First-principles data

polar orthorhombic (Pca21) ZrO2 with Ti on 12.5% of the cation sites ((111) film at -2% biaxial strain, one quasi-random Zr28Ti4O64 cell, single domain, axis 1 the long one and 3 along the polarization as counted from fluorite) was studied in r2SCAN+rVV10 (remark: not checked against measurements), where its piezoelectric stress coefficient e33 equals -2.43 C m⁻², its piezoelectric stress coefficient e31 equals -2.14 C m⁻², its piezoelectric stress coefficient e32 equals -2.56 C m⁻², its piezoelectric stress coefficient e15 equals -0.34 C m⁻² and its piezoelectric stress coefficient e24 equals 0.87 C m⁻².

Au3Cd [Pm-3m, No. 221] was studied in RPBE (remark: not checked against measurements), where its SF, summed over both spins equals 33.6 Å⁻², its ⟨vF⟩ equals 12.9 ×10⁵ m/s and its N(EF) equals 0.311 states/(eV atom).

HfCl4 adsorbed on a full inhibitor layer of butylphosphonic acid (bound by BuPO3H2 + OH* → PC4H10O3* + H2O; 5.4 per nm²) on amorphous Al2O3 with 7.2 OH per nm² (1.11 nm² cell) was studied in transition-state theory on r2SCAN+rVV10 (remark: not checked against measurements; one patch of a glass that a learned potential made; the reference layer relaxed to a lower form; the slab has a lower form; with estimated vibrations), where its base-10 logarithm of the rate constant for desorption of the intact molecule in s⁻¹ at 150 °C equals 12.9.

Within LAK on r2SCAN geometries, an O atom (bonded to 2 Ga and 1 Zn; 2.85 Å from the defect) at interstitial H (charge +1; as a hydroxyl; nearest metals Ga at 2.4 Å, Zn at 2.6 Å, Ga at 2.6 Å, In at 2.7 Å and In at 2.7 Å) in amorphous InGaZnO4 (cooled at 270 K/ps) (remark: such values missed their lab check; a learned potential made the glass) is found to have a ¹⁷O quadrupolar coupling constant C_Q of 4.28 MHz.

MoO2Cl2 adsorbed on OH-terminated 4H-SiC(0001) (one OH per surface Si atom) (0.98 nm² cell, gas at 10 Pa) was studied in transition-state theory on rev-vdW-DF2//r2SCAN+rVV10 (remark: not checked against measurements; on the hexagonally stacked one of this polytype's two terraces), where its base-10 logarithm of the equilibrium fractional coverage of the intact adsorbate at 250 °C, without reactions equals -10.0.

Within transition-state theory with Eckart tunneling on ωB97M-V//ωB97X-D3(BJ), vapor-phase SiH2 insertion into a bond of SiCl4 producing SiH2ClSiCl3 (remark: this method missed its lab check on rates; overstated, as the saddle lies below the reactants; may be far slower at low pressure) is found to have a log10 of the per-collision reaction probability at 100 °C in the high-pressure limit of -3.9, a log10 of the per-collision reaction probability at 200 °C in the high-pressure limit of -3.9, a log10 of the per-collision reaction probability at 300 °C in the high-pressure limit of -3.9 and a log10 of the per-collision reaction probability at 400 °C in the high-pressure limit of -3.9.

a stack of MoS2, WS2 and WS2 (bottom to top) in AbA BaB AbA stacking (sites lettered from the bottom, anions in capitals, strained to a common lattice) was studied in DFT (LDA) (remark: not checked against measurements; the LDA lacks long-range dispersion), where its interlayer binding energy per interface equals 12.74 meV/Å².

Within transition-state theory on optB88-vdW//r2SCAN+rVV10, the reaction C5H14NSi* + H2 → SiMe3(NMe2) + H* at a full inhibitor layer of (dimethylamino)trimethylsilane (bound by SiMe3(NMe2) → SiC5H14N* + ½ H2; 1.9 per nm²) on bare Ru(0001) (1.57 nm² cell, gas at 10 Pa) (remark: r2SCAN+rVV10 missed its lab check on layers' densities and losses; a barrierless path may exist; includes a rearrangement of the surface; the adsorbed molecule has a nearly broken bond) is found to have an Arrhenius Ea of the reaction from the adsorbed state at 250 °C of 0.17 eV and a base-10 logarithm of the unimolecular rate constant from the adsorbed state in s⁻¹ at 250 °C of 11.4.

the gas-phase reaction Ti(MeCp)(OMe)3 → Ti(MeCp)(OMe)2 + OMe was studied in ωB97M-V//PBE0-D3(BJ) (remark: not checked against measurements; unsure, as CCSD(T) disagrees), where its bond dissociation enthalpy (BDE) at 298 K equals 333.6 kJ/mol, its ΔG_rxn at 298 K and 1 bar equals 280 kJ/mol, its ΔG_rxn at 500 K and 1 bar equals 241 kJ/mol and its ΔG_rxn at 700 K and 1 bar equals 202 kJ/mol.

Within r2SCAN+rVV10, a C atom (in C13H17HfO4; bonded to H, 2 C and Hf; C-C 1.48 to 1.54 Å, C-Hf 2.29 Å) of the adsorbed product of the step O-Hf(MeCp)2(OMe)* + O3 → O-Hf(MeCp)(OMe)(MeCpO3)* (earlier: Hf(MeCp)2Me(OMe) binds at O-H and loses Me as CH4) on (101) surface of α-cristobalite SiO2 with a single-silanol density of 4.9 nm⁻² (coverage 0.61 per nm²) (remark: the product may have lower forms) is found to have a bond distance R(C–H) of 1.10 Å and a vertical position with respect to the top non-H surface atom prior to adsorption of 2.4 Å.

The reaction LaH2* + Cl* + H2(g) → LaH3* + HCl(g) at a top La atom (originally bonded to 8 Cl) on LaCl3 (10-10) (1.96 nm² cell) was studied in HSE06-D3(BJ)//r2SCAN+rVV10 (remark: not checked against measurements), where its ligand uptake energy (negative = exothermic) equals 2.18 eV.

the Al adatom on Al/V-terminated D022 Al3V(112) (ideal cut) was studied in RPBE (remark: not checked against measurements; uses lower magnetic states in which it wasn't relaxed; this ideal face wouldn't be stable in equilibrium), where its E_form^eff (T = 300 °C, vs. bulk crystal at exact stoichiometry) equals 0.67 eV.

the gas-phase dissociative ionization e⁻ + AlMe(NH2) → AlMe⁺ + NH2 + 2 e⁻ was studied in CCSD(T)//ωB97X-D3(BJ) (remark: not checked against measurements), where its reaction threshold energy from thermochemistry at 0 K equals 10.80 eV.

Within DFT-HSE06, a palladium-for-tin substitution (Pd_Sn) in cassiterite (tin dioxide) (remark: a charge may not be stable) is found to have a lowest stable charge state of -1 e.

the aqueous cleavage of the Si-F bond of Si(SiH3)3-F (a cluster model of silicon after a halogen's etch) by OH⁻ (2 further explicit waters, etchant at 1 mol/L, associative path) was studied in ωB97M-V/SMD//B3LYP-D4 (remark: this method missed its lab check), where its ΔG(separated reactants → reactant complex) at 25 °C equals 33.4 kJ/mol, its Gibbs free energy of the intermediate (adduct) relative to the separated reactants at 25 °C equals -31.5 kJ/mol, its Gibbs energy of the Si–F cleavage transition state (TS2) at 25 °C measured from the reactants at infinite separation equals -16.8 kJ/mol and its Gibbs free energy of the product complex relative to the separated reactants at 25 °C equals -46.7 kJ/mol.

a near-interface Ga dangling bond with three N back-bonds at Si3N4 on both polar faces of Al0.25Ga0.75N (0.6 Å into the Al0.25Ga0.75N from interface 1, the metal face, (0001), of Al0.25Ga0.75N against Si3N4, total charge 0, reaction: Ga-H + HF → Ga-F + H2) was studied in RPBE (remark: one path at one site in one model; the bonds that change differ from those named; a doubtful saddle; no saddle lies above both ends; not checked against measurements), where its reverse energy barrier equals 2.48 eV.

A surface Si atom (bonded to 3 Si, and to Cl of the adsorbate; 0.3 Å below the adsorbate-free surface's top heavy atom) beside reacted SiMe2Cl2 (split into C2H6ClSi (on Si) and Cl (on Si)) on bare Si(100), with buckled dimers (p(2×2)) (coverage 0.85 per nm²) was studied in HSE06 ΔSCF on r2SCAN+rVV10 geometries (remark: its lab check passed, but had no case like this; other products may be lower), where its Si 2p3/2 XPS binding energy referred to the vacuum level of the surface before adsorption and calibrated to a single measured peak equals 105.17 eV and its ΔBE(Si 2p3/2) vs. the substrate peak equals 0.88 eV.

Within DFT-r2SCAN, an O atom (bonded to 2 In and 2 Zn; 3.04 Å from the defect) at interstitial H (charge +1; as a hydroxyl; nearest metals In at 2.6 Å, In at 2.7 Å, Zn at 2.9 Å, In at 3.2 Å and In at 3.3 Å) in amorphous 4:2:3 indium-gallium-zinc oxide (remark: such values missed their lab check; a learned potential made the glass; the sign means little, as η is near 1) is found to have a ¹⁷O quadrupolar coupling constant C_Q of -1.47 MHz and an EFG asymmetry parameter η of 0.94.

The reaction Al-O + H2O → Al-OH + H-O of one molecule with one Al-O bond in MgAl2O4 in non-crystalline form (mean over 3 typical bonds) was studied in rev-vdW-DF2 on r2SCAN+rVV10 geometries (remark: the same calculation in r2SCAN+rVV10 missed its lab check on reaction energies; a learned potential made the glass; the search is unsure in glasses with a metal; many such bonds gave no path; at some sites the attacked bond doesn't fully break; at some sites it includes a lasting rearrangement of the glass), where its reaction energy ΔE referenced to the isolated molecule and the bare glass, negative if favorable equals 0.50 eV.

Within PW6B95-D3(BJ)//ωB97X-D3(BJ), the exchange reaction RhCl(CO)2(g) + SiH2I2(g) → RhI(CO)2(g) + SiH2ClI(g) (remark: not checked against measurements; the saddle lies below the separated products) is found to have an activation enthalpy ΔH‡ at 298 K for the singlet pathway from isolated reactants of -66.6 kJ/mol.

the gas-phase dissociative electron attachment e⁻ + SnMeI3 → SnI3⁻ + CH3 was studied in B2GP-PLYP-D3(BJ)//ωB97X-D3(BJ) (remark: not checked against measurements), where its reaction threshold energy from thermochemistry at 0 K equals -1.33 eV.

Within optB88-vdW//rev-vdW-DF2, the reaction Al(C2H5)2(Cp)* → Al(C2H5)2* + (Cp)* on Al-terminated Al3Ti(110) (remark: the same calculation in rev-vdW-DF2 missed its lab check; the barrier may be far too high, as the path may not begin at the reactant's lowest pose; DFT didn't follow the whole path) is found to have a forward barrier Ea,fwd, referenced to the adsorbed reactant of 0.46 eV and a transition-state energy relative to the gas-phase reactant of -0.66 eV.

Within DFT-HSE06, a fluorine-for-sulfur substitution (F_S) in molybdenite (molybdenum disulfide) [P63/mmc, No. 194] is found to have a closest fluorine–molybdenum distance, charge state 0 of 2.14 Å, a F displacement from the ideal lattice site, charge state 0 of 0.35 Å, a closest fluorine–molybdenum distance, charge state -1 of 2.13 Å and a F displacement from the ideal lattice site, charge state -1 of 0.48 Å.

Within rev-vdW-DF2, C2H6(ads) on NiAl(110) with Al/Ni termination is found to have a d_C–H of the adsorbed species of 1.10 Å and an intra-adsorbate C–C bond length of 1.52 Å.